First-principles data

Compound & Symmetry & Case & Functional & Result \\
\hline
tetragonal magnesium germanium arsenide & I-42d, No. 122 & keeping the MgSiAs2 lattice & GGA-PBEsol & average nearest-neighbour interatomic distance 2.443 Å; mean bond length between the Ge site and its 4 nearest neighbours 2.401 Å \\
tetragonal Cu1 F1 Sr1 Te1 & P4/nmm, No. 129 & - & r2SCAN meta-GGA & calculated lowest direct band-gap energy E_dir 1.835 eV \\
tetragonal Ge1 Si1 Sn2 & P-4m2, No. 115 & - & SOGGA & lowest optical phonon frequency at Γ (imaginary shown as negative) 54.47 cm-1 \\
orthorhombic Al1 Ga1 Ti1 Zn1 & Pmmm, No. 47 & - & vdW-DF-cx & density of states N(E) averaged over approximately EF ± 0.2 eV 0.290 states/eV per atom; average Fermi velocity 6.521 10⁵ m/s \\
cubic Cu4 In1 Mg1 & F-43m, No. 216 & - & WC & lowest optical phonon frequency at Γ (imaginary shown as negative) 103.6 cm-1 \\
Sn2BiSbSe5 & R3m & - & vdW-DF-cx & cell volume per atom 27.6 Å³ per atom \\
ZrNi2Cu3 & P6/mmm & - & r2SCAN+rVV10 & cell volume per atom 12.9 Å³ per atom \\
AgMn2TlTe4 & I-42m & - & GGA-PBEsol & me* 0.61 m_e \\